DFT results

We ran transition-state theory on RPBE//r2SCAN+rVV10 on the etch step (*Si)2SnF2 + HF(g) → (*Si)SnF3 + *SiH (HF breaking the Sn-Si back bond; once the site has reacted with 1 F2; Sn in place of the reacting Si atom) on Si(100)-(2×1):F with one F per dimer atom (A$_{cell}$ = 1.18 nm²) (remark: r2SCAN+rVV10 missed its lab check on barriers) and found that its log base 10 of the number of barrier crossings per second per open site from the gas at 25 °C and 1 Torr is -20.9, its log base 10 of the number of barrier crossings per second per open site from the gas at 250 °C and 1 Torr is -10.7 and its log base 10 of the number of barrier crossings per second per open site from the gas at 600 °C and 1 Torr is -5.1.
We ran transition-state theory on r2SCAN+rVV10 on the reaction SiCl2(g) + Cl* → SiCl3* (insertion in a surface bond) at a surface Si atom on Cl-terminated Si(001)-(2×1) with a subsurface P neighbour (one atom, just below the reaction site) (in-plane supercell area 2.36 nm²) (remark: not checked against measurements) and found that its decadic logarithm of the rate per available site in 1/s, from the gas phase over the barrier, at 1 Torr and 400 °C is 1.4, its decadic logarithm of the rate per available site in 1/s, from the gas phase over the barrier, at 1 Torr and 600 °C is 1.4, its decadic logarithm of the rate per available site in 1/s, from the gas phase over the barrier, at 1 Torr and 800 °C is 1.4, its decadic logarithm of the rate per available site in 1/s, from the gas phase over the barrier, at 1 Torr and 1000 °C is 1.5, its log10 of the rate constant in s⁻¹ from the start of the path at 400 °C is 10.3 and its log10 of the rate constant in s⁻¹ from the start of the path at 600 °C is 10.6.
When the reaction O-GaMe2* + O3 → O-GaMe(CH2-OOOH)* (oxidant's insertion; following O-H* + GaMe3 → O-GaMe2* + CH4; the grafted Ga is bonded to one O and one OH of the surface) on hydroxylated α-cristobalite SiO$_2$(101) with 4.9 single silanols per nm² (in-plane supercell area 1.63 nm²) is calculated with transition-state theory on ωB97M-V//r2SCAN+rVV10 (remark: not checked against measurements; one determinant describes ozone poorly), the decadic logarithm of the rate per available site in 1/s, from the gas phase over the barrier, at 1 Torr and 100 °C is -6.1, the decadic logarithm of the rate per available site in 1/s, from the gas phase over the barrier, at 1 Torr and 200 °C is -4.4, the decadic logarithm of the rate per available site in 1/s, from the gas phase over the barrier, at 1 Torr and 300 °C is -3.3 and the decadic logarithm of the rate per available site in 1/s, from the gas phase over the barrier, at 1 Torr and 400 °C is -2.5.
When the reaction PH3(g) → PH2* + H* (dissociative adsorption) at the two atoms of one dimer (bare Si and bare Si) on clean Si$_{0.5}$Ge$_{0.5}$(001)-(2×1) surface, pseudomorphically strained to Si (−2.0% strain) (in-plane supercell area 2.36 nm²) is calculated with transition-state theory on r2SCAN+rVV10 (remark: this method missed its lab check on barriers; one random arrangement of the alloy), the decadic logarithm of the rate per available site in 1/s, from the gas phase over the barrier, at 1 Torr and 800 °C is 4.5, the decadic logarithm of the rate per available site in 1/s, from the gas phase over the barrier, at 1 Torr and 1000 °C is 4.2, the base-10 logarithm of the rate constant (s⁻¹) at 400 °C, with the adsorbed state as the initial state is 6.5, the base-10 logarithm of the rate constant (s⁻¹) at 600 °C, with the adsorbed state as the initial state is 7.9, the base-10 logarithm of the rate constant (s⁻¹) at 800 °C, with the adsorbed state as the initial state is 8.7 and the base-10 logarithm of the rate constant (s⁻¹) at 1000 °C, with the adsorbed state as the initial state is 9.3.
When the reaction Ge2H6(g) → Ge2H5* + H* (dissociative adsorption) at the two atoms of one dimer (bare Ge and bare Ge) on Ge(001)-(2×1):H surface, apart from the reacting sites (in-plane supercell area 2.56 nm²) is calculated with transition-state theory on HSE06-D3(BJ)//r2SCAN+rVV10 (remark: r2SCAN+rVV10 missed its lab check on barriers), the decadic logarithm of the rate per available site in 1/s, from the gas phase over the barrier, at 1 Torr and 300 °C is 2.0, the decadic logarithm of the rate per available site in 1/s, from the gas phase over the barrier, at 1 Torr and 400 °C is 1.9, the decadic logarithm of the rate per available site in 1/s, from the gas phase over the barrier, at 1 Torr and 500 °C is 1.9, the base-10 logarithm of the rate constant (s⁻¹) at 300 °C, with the adsorbed state as the initial state is 7.1, the base-10 logarithm of the rate constant (s⁻¹) at 400 °C, with the adsorbed state as the initial state is 7.9 and the base-10 logarithm of the rate constant (s⁻¹) at 500 °C, with the adsorbed state as the initial state is 8.4.
We ran transition-state theory on HSE06-D3(BJ)//r2SCAN+rVV10 on the reaction Ga(CH3)3(g) + NH2* → NH(Ga(CH3)2)* + CH4(g) (exchange with a surface group; the two bonds swap partners) at a surface Ga atom on GaN(0001) surface with spectator H adatoms away from the reaction site (θ_H = 0.75 ML, neighbouring Ga site occupied by H, cell area 1.05 nm²) (remark: not checked against measurements; other bonds change too; the surface rearranged as it relaxed) and found that its decadic logarithm of the rate per available site in 1/s, from the gas phase over the barrier, at 1 Torr and 700 °C is -0.9, its decadic logarithm of the rate per available site in 1/s, from the gas phase over the barrier, at 1 Torr and 900 °C is -0.6 and its decadic logarithm of the rate per available site in 1/s, from the gas phase over the barrier, at 1 Torr and 1100 °C is -0.5.
We ran transition-state theory on HSE06-D3(BJ)//r2SCAN+rVV10 with a ωB97M-V cluster correction on the etch step (*N)2(*NH)SiF + HF(g) → (*N)2SiF2···*NH2 (HF adding across the Si-N back bond (to *NH), with a neighbouring group of the surface as the proton's relay) on β-phase Si$_3$N$_4$ (0001) surface functionalized with OH at 6.0 groups/nm² and NH at 6.0 groups/nm² (A$_{cell}$ = 1.50 nm²) (remark: r2SCAN+rVV10 missed its lab check on barriers; the surface is metastable, as it has a lower form) and found that its log base 10 of the number of barrier crossings per second per open site from the gas at 25 °C and 1 Torr is -11.9, its log base 10 of the number of barrier crossings per second per open site from the gas at 250 °C and 1 Torr is -6.0, its log base 10 of the number of barrier crossings per second per open site from the gas at 600 °C and 1 Torr is -2.8, its log10 of the forward rate constant (s⁻¹) at 25 °C, starting from the adsorbed reactant is -9.6, its log10 of the forward rate constant (s⁻¹) at 250 °C, starting from the adsorbed reactant is -0.3 and its log10 of the forward rate constant (s⁻¹) at 600 °C, starting from the adsorbed reactant is 4.5.
When the ligand transfer F* + HCl → Cl* + HF, which hands Cl to a top Al atom (originally bonded to 5 F) on amorphous AlF$_3$ model (1.39 nm² slab cell) is calculated with transition-state theory on ωB97M-V//r2SCAN+rVV10 (remark: r2SCAN+rVV10 missed its lab check on barriers; a higher saddle may lie on the way; one site of one small amorphous model; the barrier may be largely the molecule's release from another site; the products lie above the transition state), the log10 of the rate in s⁻¹ at which a free site reacts over the barrier with the gas at 1 Torr, 150 °C is -0.7, the log10 of the rate in s⁻¹ at which a free site reacts over the barrier with the gas at 1 Torr, 250 °C is -0.1, the log10 of the rate in s⁻¹ at which a free site reacts over the barrier with the gas at 1 Torr, 350 °C is 0.3, the base-10 logarithm of the forward rate constant in s⁻¹ at 150 °C, with the adsorbed state as the initial state is 1.2, the base-10 logarithm of the forward rate constant in s⁻¹ at 250 °C, with the adsorbed state as the initial state is 3.5 and the base-10 logarithm of the forward rate constant in s⁻¹ at 350 °C, with the adsorbed state as the initial state is 5.0.
When the ligand transfer O* + SO2Cl2 → O-SO2Cl* + Cl*, which hands Cl to a top Ti atom (originally bonded to 5 O) on adsorbate-free anatase TiO$_2$(101) (1.55 nm² slab cell) is calculated with transition-state theory on r2SCAN+rVV10 (remark: not checked against measurements), the log10 of the rate in s⁻¹ at which a free site reacts over the barrier with the gas at 1 Torr, 150 °C is -5.8, the log10 of the rate in s⁻¹ at which a free site reacts over the barrier with the gas at 1 Torr, 250 °C is -4.7, the log10 of the rate in s⁻¹ at which a free site reacts over the barrier with the gas at 1 Torr, 350 °C is -3.9, the base-10 logarithm of the forward rate constant in s⁻¹ at 150 °C, with the adsorbed state as the initial state is -1.5, the base-10 logarithm of the forward rate constant in s⁻¹ at 250 °C, with the adsorbed state as the initial state is 1.0 and the base-10 logarithm of the forward rate constant in s⁻¹ at 350 °C, with the adsorbed state as the initial state is 2.7.
We ran transition-state theory on ωB97M-V//r2SCAN+rVV10 on the reaction O-Hf(NEtMe)3* + H2O → O-Hf(NEtMe)2(OH)* + HNEtMe (co-reactant's ligand exchange; following O-H* + Hf(NEtMe)4 → O-Hf(NEtMe)3* + HNEtMe; the grafted Hf is bonded to one O and one OH of the surface) on amorphous Ta$_2$O$_5$ surface with an OH density of 4.7 nm⁻² (in-plane supercell area 1.27 nm²) (remark: r2SCAN+rVV10 missed its lab check on barriers; a barrierless path may exist; a higher saddle may lie on the way; one patch of a glass that a learned potential made) and found that its decadic logarithm of the rate per available site in 1/s, from the gas phase over the barrier, at 1 Torr and 100 °C is 3.8, its decadic logarithm of the rate per available site in 1/s, from the gas phase over the barrier, at 1 Torr and 200 °C is 3.3, its decadic logarithm of the rate per available site in 1/s, from the gas phase over the barrier, at 1 Torr and 300 °C is 3.0, its decadic logarithm of the rate per available site in 1/s, from the gas phase over the barrier, at 1 Torr and 400 °C is 2.8, its base-10 logarithm of the rate constant (s⁻¹) at 100 °C, with the adsorbed state as the initial state is 5.1 and its base-10 logarithm of the rate constant (s⁻¹) at 200 °C, with the adsorbed state as the initial state is 6.6.
We ran transition-state theory on HSE06-D3(BJ)//r2SCAN+rVV10 on the etch step (*C)3SiF + HF(g) → (*C)2SiF2 + *CH (HF breaking the Si-C back bond) on 4H-SiC(0001), with one H on each top Si atom (0.98 nm² cell) (remark: r2SCAN+rVV10 missed its lab check on barriers; on the hexagonally stacked one of this polytype's two terraces) and found that its log base 10 of the number of barrier crossings per second per open site from the gas at 25 °C and 1 Torr is -37.7, its log base 10 of the number of barrier crossings per second per open site from the gas at 250 °C and 1 Torr is -20.5, its log base 10 of the number of barrier crossings per second per open site from the gas at 600 °C and 1 Torr is -11.2, its log10 of the forward rate constant (s⁻¹) at 25 °C, starting from the adsorbed reactant is -32.2 and its log10 of the forward rate constant (s⁻¹) at 250 °C, starting from the adsorbed reactant is -13.6.